Simulation summary

[DFT (PBEsol)] orthorhombic RbHS (space group Cmcm), at 3 gigapascals: lowest zone-center optical phonon frequency (negative if imaginary) = 55.28 cm⁻¹, ε_∞ (isotropic average) = 3.405, n_avg (long-wavelength limit, mean over directions) = 1.845
[hybrid DFT (HSE06)] orthorhombic NiB (space group Cmcm), uniaxial ε_[010] = -4.5%, ε_⊥ = 0: lowest zone-center optical phonon frequency (negative if imaginary) = 226.9 cm⁻¹
[DFT (PBEsol)] tetragonal Sn2GaAuBa (space group I4mm): lowest zone-center optical phonon frequency (negative if imaginary) = 57.36 cm⁻¹, ρ_ph(300 K) in the ab plane = 14.90 μΩ·cm, phonon contribution to the c-axis resistivity at 300 K = 33.95 μΩ·cm, electron-phonon coupling parameter = 0.392, electron MFP at 300 K = 10.01 nm
[DFT (PBEsol)] orthorhombic TlAl2Ir3Mn3Ta3 (space group Imm2): lowest zone-center optical phonon frequency (negative if imaginary) = 85.11 cm⁻¹
[DFT (r2SCAN)] trigonal AlIn2N3 (space group P-3m1), (0001) in-plane biaxial strain of +1.6%: lowest zone-center optical phonon frequency (negative if imaginary) = 112.7 cm⁻¹, average κ_L at 300 K = 4.797 W/m-K, phonon thermal conductivity perpendicular to the c-axis at 300 K = 4.314 W/m-K, c-axis phonon thermal conductivity κ_ph at T = 300 K = 5.763 W/m-K, directionally averaged lattice thermal conductivity at 300 K without isotope scattering = 4.799 W/m-K
[DFT (r2SCAN)] Al4SiC4 (space group P63mc), +3% uniaxial strain along [1-100]: lowest zone-center optical phonon frequency (negative if imaginary) = 84.53 cm⁻¹
[rVV10] trigonal Sn3SSe3Te2 (space group P3m1), using the Pt3SSe3Te2 cell parameters: lowest zone-center optical phonon frequency (negative if imaginary) = 39.37 cm⁻¹
[SevenNet-l3i5 (machine-learned potential)] Ca2CuAuN (space group P4/mmm): lowest zone-center optical phonon frequency (negative if imaginary) = 47.46 cm⁻¹
[DFT (PBEsol)] cubic ZnPdAgMg (space group F-43m): lowest zone-center optical phonon frequency (negative if imaginary) = 108.7 cm⁻¹, electron-phonon coupling parameter = 0.319, electron MFP at 300 K = 15.58 nm
[DFT (PBEsol)] tetragonal CuZrGeSi (space group P4/nmm): lowest zone-center optical phonon frequency (negative if imaginary) = 102.8 cm⁻¹, ρ_ph(300 K) in the ab plane = 17.62 μΩ·cm, phonon contribution to the c-axis resistivity at 300 K = 30.78 μΩ·cm, electron-phonon coupling parameter = 0.414, electron MFP at 300 K = 7.681 nm
[r2SCAN+D3(BJ)] GaClBr2 (space group P1): lowest zone-center optical phonon frequency (negative if imaginary) = 70.00 cm⁻¹
[DFT (r2SCAN)] tetragonal TaNaLi2S4 (space group P-42m): lowest zone-center optical phonon frequency (negative if imaginary) = 63.92 cm⁻¹, ε_∞ (isotropic average) = 2.629, n_avg (long-wavelength limit, mean over directions) = 1.621, Δn (n_e − n_o) = -0.088